Crystal & Space group & Case & Theory & Remark & κ$_L$ at room temperature with 1 × 10¹⁷ defects/cm³ [W m⁻¹ K⁻¹] & Phononic thermal conductivity at room temperature with 1 × 10¹⁸ defects per cubic centimeter [W m⁻¹ K⁻¹] & κ$_{lat}$(300 K) at a defect concentration of 1×10¹⁹ cm⁻³ [W m⁻¹ K⁻¹] & Lattice contribution to the thermal conductivity at room temperature with 1 × 10²⁰ defects per cm³ [W m⁻¹ K⁻¹] \\
\hline
3C-SiC & #216 & point defect Al$_{C}$, charge +1, 2 unpaired electrons, no free-carrier scattering & PBEsol (partly with r2SCAN force constants) + T-matrix and Boltzmann transport & the same calculation in r2SCAN missed its lab check on dopants that give free carriers; the defect's scattering is probably a little low; leaves out scattering by the defect's spin or reorientation; may not be converged in the phonon mesh; rough, as its electronic state depends on the k-points; sensitive to a small gap between the defect's levels & 478 & 447 & 332 & 169 \\